CuCrTe4 (P2/m)
functional: r2SCAN+rVV10
mean Bader charge on copper atoms: 0.20 e
mean Bader charge on chromium atoms: 0.98 e
mean Bader charge on tellurium atoms: -0.30 e

ScFe4Zn (F-43m)
functional: DFT (r2SCAN)
mean Bader charge on scandium atoms: 1.51 e
mean Bader charge on iron atoms: -0.35 e
mean Bader charge on zinc atoms: -0.12 e

LaTiO2N (lanthanum titanium oxynitride) (No. 1)
functional: DFT (r2SCAN)
mean Bader charge on lanthanum atoms: 2.07 e
mean Bader charge on titanium atoms: 2.20 e
mean Bader charge on oxygen atoms: -1.33 e
mean Bader charge on nitrogen atoms: -1.61 e

Cu2Se (cuprous selenide) (No. 12)
functional: r2SCAN+rVV10
mean Bader charge on copper atoms: 0.28 e
mean Bader charge on selenium atoms: -0.55 e

CsF5 (No. 194)
functional: DFT (r2SCAN)
mean Bader charge on cesium atoms: 0.97 e
mean Bader charge on fluorine atoms: -0.19 e

YCu2Ge2 (P4/nmm)
functional: DFT (r2SCAN)
mean Bader charge on yttrium atoms: 1.74 e
mean Bader charge on copper atoms: -0.33 e
mean Bader charge on germanium atoms: -0.54 e

V10Si6B (P-31m)
functional: DFT (r2SCAN)
mean Bader charge on vanadium atoms: 0.90 e
mean Bader charge on silicon atoms: -1.26 e
mean Bader charge on boron atoms: -1.47 e

Cu3GeS4 (Pmn21)
functional: DFT (r2SCAN)
mean Bader charge on copper atoms: 0.60 e
mean Bader charge on germanium atoms: 1.34 e
mean Bader charge on sulfur atoms: -0.78 e